First-principles data

[DFT-PBEsol] PdSc(110) surface (Cmcm), 9.4 Å film: surface energy = 1.56 J/m2
[DFT-HSE06] Cu2Ti3CrS8 (R-3m), Sb substituting for S (next to 1 Cu and 3 Ti), 1 in 16 (remark: not the ground state): substitution energy = 2.62 eV
[DFT-HSE06] Pd6Ca2Sb3 (P31m), In_Sb, 1 in 9: density of states within about 0.4 eV of the Fermi level = 0.291 states/eV per atom
[DFT-HSE06] Pb6S4SeTe (Cm), neutral S vacancy (site 2 of 4), 36-atom cell, from the pure elements (remark: doubtful: it includes the strain energy of another functional's geometry): formation energy = 2.07 eV
[DFT-r2SCAN] Ir6Zr2B (P4/mmm), Sc_Zr, 1 in 8: density of states within about 0.4 eV of the Fermi level = 0.364 states/eV per atom
[DFT-r2SCAN] Al2Cu2NiIrTi2 (P-4m2), Ni_Cu^0 (site 2 of 2), 32-atom cell, from the pure elements: formation energy = -0.45 eV
[AM05] AlAg7Au3 (P3), V_Ag^0 (next to 9 Ag and 3 Au), 33-atom cell, from the pure elements (remark: doubtful: it includes the strain energy of another functional's geometry): formation energy = 1.15 eV
[DFT-HSE06] Cu2YbSi2, slab model of the (100) surface, about 8 Å thick, with Pt for the outermost Cu: calculated band gap = 0.00 eV